First-principles data

HSE06 run on AlBiTe (Pnma) finished: strong-absorption onset (α = 10 μm⁻¹) = 2.156 eV, R at 589 nm = 38.07 %, refractive index at 589 nm = 4.183, k at 589 nm = 0.390, refractive index at 193 nm = 1.193, k at 193 nm = 2.196
r2SCAN run on monoclinic In3Ga5P7Sb (Pm, #6) finished: lattice constant a = 6.987 Å, b = 4.022 Å, unit cell dimension c = 13.44 Å, theoretical density = 4.603 g/cm3, ⟨dNN⟩ = 2.424 Å, interaxial angle β in the conventional cell = 99.91 deg
MS-PBEl run on trigonal diniobium carbide (P-3m1, #164), +2.4% shear deformation between [1-100] and [11-20] finished: calculated band gap = 0.00 eV; vs measured: unstrained NbC0.5 (alloy, orthorhombic): band gap = 0 eV (a metal, no gap)
PET-OMat-S (machine-learned potential) run on Zr3CN2 (P-3m1) finished: θD from the mean sound velocity = 640.4 K
r2SCAN run on MnFeCo2Ni4 (Pmm2), -4.5% biaxial strain in the (001) plane, other dimensions held finished: DOS near EF (about ±0.2 eV) = 0.610 states/eV per atom, degree of spin polarisation around EF = -50.48 %, highest spin magnetic moment among all atomic sites = 3.414 μ_B, E_strain = 69.00 meV atom⁻¹, ⟨σ∥⟩ (tension positive) = -24.99 GPa
HSE06+BSE run on rhombohedral Si6H12N3OP (R3m, #160) finished: binding energy of the first direct exciton = 1.567 eV
r2SCAN+rVV10 run on CrIBr2 (C2), spins alternating (100) planes finished: theoretical density = 4.730 g/cm3, ⟨dNN⟩ = 2.562 Å
PBEsol run on rhombohedral Li3CuCl4 (R3m, #160) finished: electron effective mass m* = 0.43 m_e
PET-OMAD-S (machine-learned potential) run on tetragonal vanadium nitride (I4_1md, #109) finished: isotropic shear modulus μ (Hill approximation) = 257.8 GPa, VRH-averaged elastic modulus E = 606.4 GPa, elastic tensor component C11 = 712.2 GPa, elastic tensor component C12 = 140.8 GPa, elastic tensor component C13 = 122.5 GPa, elastic tensor component C33 = 620.6 GPa; vs measured: VN (Fm-3m): shear modulus = 159 GPa (isotropic average); VN (NaCl type, Fm-3m): Young's modulus = 357 GPa
EAM (force field) run on orthorhombic Co2Pd3Fe (Pmm2, #25), under uniaxial strain of -1% in the [001] direction finished: V/N = 13.2 A^3/atom
MACE-MPA-0 (machine-learned potential) run on trigonal PdPtMnTe6 (P312, #149) finished: elastic tensor component C44 = 12.32 GPa, VRH Poisson's ratio = 0.326, longitudinal sound velocity vl (polycrystalline) = 2.800 km/s, vt (polycrystal) = 1.422 km/s, θD from the mean sound velocity = 159.6 K
r2SCAN run on tetragonal ScPb2TaO6 (P4/mbm, #127) finished: calculated band gap = 2.16 eV
optB88-vdW run on tetragonal PdAu4Ag3 (I4/mmm, #139), biaxially strained by +1.2% in the (001) plane finished: DOS near EF (about ±0.2 eV) = 0.303 states/eV per atom
PBE0-1/3 run on monoclinic C4H7BrINTe2 (Cc, #9), +2% [001] uniaxial strain, lateral dimensions fixed (remark: doubtful: a control may not isolate what it is meant to, or may not be quite as described) finished: calculated lowest direct band-gap energy E_dir = 4.080 eV
r2SCAN+D3(BJ) run on rhombohedral Hf2VS6 (R-3, #148) finished: degree of spin polarisation around EF = 93.98 %, highest spin magnetic moment among all atomic sites = 1.207 μ_B
revM06 run on cubic Ag6Bi2SC4O16 (Fd-3, #203) finished: calculated lowest direct band-gap energy E_dir = 0.751 eV